Computed values

compound	space group	theory	result
Sc3Cu4Si2	P-62m, hexagonal	DFT (r2SCAN)	first-neighbor distance r(Cu–Si) 2.46 angstrom; dNN(Cu–Cu) 2.51 angstrom; first-neighbor distance r(Sc–Cu) 2.64 angstrom
C12H16CaCl2N4O4	C2/c	r2SCAN+rVV10	average electron effective mass 14.00 m₀
Tl4Y3NpS8	R-3m	r2SCAN+rVV10	largest spin magnetic moment in an atom-centered sphere 3.58 μB
Mg3IrPt2In3	P-62m, hexagonal	DFT (r2SCAN)	theoretical electronic band gap Eg with SOC included 0.00 eV